Computed values

Q: What does r2SCAN give for a neutral As_Ga center (site 5 of 5) in AlAsGa₅N₅ (Cm) (36-atom cell, chemical potentials of the pure elements)?
A: The defect formation enthalpy ΔH_f is 2.89 eV.

Task: estimate the AM05 result for a neutral Baᵢ center in BaCrO₇P₂ (P1̄) (44-atom cell, chemical potentials of the pure elements) (remark: doubtful: it includes the strain energy of another functional's geometry).
Answer: defect formation enthalpy ΔH_f 1.99 eV

Q: What does PBEsol give for a neutral V_La center in F₅LaZn (C2/c) (28-atom cell, chemical potentials of the pure elements)?
A: The defect formation enthalpy ΔH_f is 17.73 eV.

Task: estimate the r2SCAN result for a neutral V_Ni center (6-fold site) in NbNi₅ (F4̄3m) (supercell size: 24 atoms, chemical potential limit: Nb-rich).
Answer: defect formation enthalpy ΔH_f 1.30 eV